DFT results

## c-BN, vacancy–Si defect pair (V_N–Si_B), charge 0, spin 1, about C3v symmetry, nucleus: B with 4 N at 1.55 to 1.57 Å, 4.22 Å from the atom with the most spin, mean of 6 alike
PBEsol on HSE06 geometries results
isotropic ¹¹B hyperfine coupling a: 5.92 MHz
axial ¹¹B hyperfine coupling b (A∥ = a + 2b): 1.04 MHz
quadrupole coupling eQVzz/h of ¹¹B: -0.08 MHz
net spin on the atom (in its Voronoi cell): 0.015 electrons